First-principles data

Calculations on CuSiSbS [#160] with r2SCAN meta-GGA yield an E_onset (α = 10 μm⁻¹) of 1.805 eV, an optical reflectance for 589 nm light of 36.14 %, a refractive index n (λ = 589 nm) of 3.845, an optical extinction coefficient at a wavelength of 589 nm of 0.782, a refractive index n (λ = 193 nm) of 1.774 and an optical extinction coefficient at a wavelength of 193 nm of 2.234. With HSE06 hybrid DFT, we obtain for CsRb2Au3Sb2 [#166] (constrained to the CsK2Au3Sb2 lattice) an E_onset (α = 10 μm⁻¹) of 2.269 eV, an optical reflectance for 589 nm light of 32.06 %, a refractive index n (λ = 589 nm) of 3.600, an optical extinction coefficient at a wavelength of 589 nm of 0.181, a refractive index n (λ = 193 nm) of 1.254 and an optical extinction coefficient at a wavelength of 193 nm of 1.296.